Simulation summary

Measurements on undoped MgBi2O6 (P42/mnm) find an optical gap of 1.61 eV (diffuse reflectance). When Cr substituting for Mg in MgBi2O6 (P42/mnm) (1 in 4) is calculated with DFT-HSE06 (remark: doubtful: the moment doesn't fit the electron count, so bands are partly filled on this k-mesh), the theoretical widest gap near the Fermi level is 0.451 eV, the theoretical gap between filled and empty levels is 0.000 eV, the net spin moment of the cell is 2.75 μB and the largest spin moment on one atom is 2.838 μB.

We ran DFT-HSE06 on a neutral missing platinum atom (next to 2 Ag and 8 Pt) in AgPt8 (No. 139) (27 atoms per supercell) and found that its density of states within about 0.4 eV of the Fermi level is 0.764 states/eV per atom.

When RbLi2AcBiSb (C2/m) is calculated with DFT-r2SCAN, the energy of formation is -0.92 eV per atom.

When HfH2Se2 (No. 12) is calculated with DFT-PBEsol (remark: doubtful: it relaxed to a cell whose proportions differ from the given one's by over 8%; without LO-TO splitting), the top optical phonon is 4186 cm⁻¹.

When a (11-20)-oriented surface of CuAuPt2 (No. 194) (d_slab = 6.9 Å) is calculated with DFT-PBEsol, the work function is 4.96 eV.

When an atomically thin sheet of Ga5InSe2S4 (No. 8) (2 monolayers) is calculated with DFT (LDA), the mean electron mass is 0.17 electron masses.

We ran DFT-PBEsol on a neutral nickel-on-platinum antisite in Ni4PtFe3 (No. 139) (32-atom cell, chemical potentials of the pure elements) and found that its defect formation energy is 0.33 eV.

We ran DFT-PBEsol on a neutral missing yttrium atom in RuYKH6 (No. 216) (72 atoms per supercell) and found that its net spin moment of the cell is 3 μB and its largest spin moment on one atom is 0.297 μB.

When a gold atom occupying a copper lattice site in CuCo4 (No. 187) (16.7% Au substitution) is calculated with DFT-r2SCAN, the density of states within about 0.4 eV of the Fermi level is 0.786 states/eV per atom, the spin polarisation near the Fermi level is -66.47 %, the net spin moment of the cell is 43.41 μB and the largest spin moment on one atom is 1.928 μB.

When LuCa2SbO6 (No. 148) is calculated with DFT-HSE06, the theoretical smallest direct gap is 5.901 eV.

When GdCuS2 (P21/c) is calculated with DFT-r2SCAN, the net moment is 1.75 μB per atom.

We ran DFT-r2SCAN on a (110)-oriented surface of IrCr (No. 123) (d_slab = 13.1 Å) (remark: doubtful: the run may have ended in a false, metastable or unconverged electronic or spin state) and found that its work function is 4.92 eV.

When Co3Ni3Cu4 (P3m1) is calculated with AM05, the density of states within about 0.4 eV of the Fermi level is 0.866 states/eV per atom, the spin polarisation near the Fermi level is -46.22 % and the largest spin moment on one atom is 1.708 μB.

When ZrYB4 (No. 191) is calculated with PET-MAD-S 1.6 (machine-learned potential), the shear modulus (Hill average) is 156.9 GPa, the Young's modulus (Hill average) is 349.2 GPa, the elastic constant C11 is 360.5 GPa, the elastic constant C12 is 17.94 GPa, the elastic constant C13 is 73.06 GPa and the elastic constant C33 is 304.6 GPa.

When Hf4SiN2 (No. 63) is calculated with DFT-HSE06, the density of states within about 0.4 eV of the Fermi level is 0.288 states/eV per atom.

We ran SOGGA11 on V2Si2O7 (No. 227) and found that its theoretical widest gap near the Fermi level is 0.621 eV and its theoretical gap between filled and empty levels is 0.621 eV.